Calculated properties

[HSE06 ΔSCF on r2SCAN+rVV10 geometries] α-cristobalite SiO2(101) with 4.9 single silanols per nm², O atom (in C4H10AlO4; bonded to 2 O) of the adsorbed product of the step O-AlMe(OiPr)* + O3 → O-Al(OiPr)(OOOMe)* (earlier: AlMe2(OiPr) monomer binds at O-H and loses Me as CH4), coverage 0.61 per nm² (remark: its lab check passed, but had no case like this; the product may have lower forms; less sure, as electrons probably drifted into a level that the hole pulls down): O 1s binding energy (referenced to the vacuum level of the adsorbate-free surface, calibrated to one measured line) = 540.88 eV, O 1s relative binding energy (substrate line set to zero) = 2.93 eV
[PBEsol ΔSCF on r2SCAN+rVV10 geometries] hydroxylated monoclinic HfO2(-111) surface (2.3 terminal OH/nm², 2.3 bridging OH/nm²), surface O atom (bonded to 2 H and 2 Hf; donating an H bond to O; 0.5 Å below the adsorbate-free surface's top heavy atom) beside reacted SOCl2 (split into ClOS (on Hf and O) and Cl (on Hf)), surface concentration Γ = 0.76 nm⁻² (remark: its lab check passed, but had no case like this; other products may be lower): O 1s binding energy (referenced to the vacuum level of the adsorbate-free surface, calibrated to one measured line) = 539.39 eV, O 1s relative binding energy (substrate line set to zero) = 4.05 eV
[PBEsol ΔSCF on r2SCAN+rVV10 geometries] am-Al2O3 with a surface OH concentration of 7.2 per nm², surface O atom (bonded to 3 Al; accepting an H bond from O; 2.9 Å below the adsorbate-free surface's top heavy atom) beside intact adsorbed SiH2I2, surface concentration Γ = 0.90 nm⁻² (remark: its lab check passed, but had no case like this; one small patch, and a learned potential made the glass; the surface is metastable, as it has a lower form; partly dissociated, with a bond stretched by over 18%; a bond of the surface opens): O 1s binding energy (referenced to the vacuum level of the adsorbate-free surface, calibrated to one measured line) = 536.14 eV, O 1s relative binding energy (substrate line set to zero) = 0.10 eV